crystal, system, theory, remark, "log10 of the net rate per site in s⁻¹, ignoring competing reactions (150 °C)", "log10 of the net rate per site in s⁻¹, ignoring competing reactions (250 °C)", "log10 of the net rate per site in s⁻¹, ignoring competing reactions (350 °C)"
"disordered RuO2 layer on Ru(0001), with 3.8 OH per nm² (a model of ruthenium's native oxide)", "reaction [C6H5N]H* + Ru(EtCp)2 → [C6H5N]Ru(EtCp)* + EtCpH (Ru(EtCp)2 = bis(ethylcyclopentadienyl)ruthenium) at a full inhibitor layer of aniline (bound by aniline + OH* → C6H6N* + H2O; 3.8 per nm²), less one molecule per cell,, at a gas pressure of 10 Pa, in a 1.57 nm² simulation cell", transition-state theory on optB88-vdW//r2SCAN+rVV10, not checked against measurements; its electronic state is in doubt; one patch of a glass that a learned potential made; with estimated vibrations, -24.6, -17.7, -14.8